DFT results

With PBEsol, we obtain for monoclinic Au2ScLuO6 (#10) (remark: without LO-TO splitting) an ω_max(Γ) of 762 cm^-1.
Calculations on rhombohedral Hg2Cd3Se2Te3 (#160) with PBEsol (remark: without LO-TO splitting) yield an ω_max(Γ) of 184 cm^-1.